Crystal; System; Functional; Remark; Isotropic hyperfine parameter for ⁶⁹Ga [MHz]; ⁶⁹Ga principal HFCC (smallest in magnitude) [MHz]; ⁶⁹Ga HFC tensor principal value of intermediate magnitude [MHz]; Gallium-69 principal hyperfine parameter A of largest magnitude [MHz]
amorphous InGaZnO4 (cooled at 270 K/ps); "Ga atom (neighbours O at 1.80, 1.81 and 1.90 Å; nearest metal Ga at 2.83 Å; 1.53 Å from the defect) with the most spin in its sphere at an O vacancy (charge +1; the missing O was bonded to 1 In and 2 Ga; nearest metals Ga at 1.5 Å, Ga at 1.7 Å, In at 2.4 Å, In at 3.4 Å and In at 3.7 Å)"; r²SCAN; "not checked against measurements; a learned potential made the glass; this method's Ga and In couplings were 30 to 70% too small in two measured radicals; the isotropic part lacks core polarization; this form is never the stable one in HSE06"; 1240; 1181; 1186; 1355
amorphous form of Ga2O3; "Ga atom (neighbours O at 1.84, 1.90, 1.93 and 2.03 Å; nearest metal Ga at 3.11 Å; 1.94 Å from the defect) at an O vacancy holding one H (charge 0; as H on metal; the missing O was bonded to 3 Ga; nearest metals Ga at 1.8 Å, Ga at 1.8 Å, Ga at 1.9 Å, Ga at 3.1 Å and Ga at 3.7 Å)"; LAK on r2SCAN geometries; "not checked against measurements; a learned potential made the glass; the isotropic part lacks core polarization; this form is never the stable one in HSE06"; 53.5; 50.4; 50.9; 59.3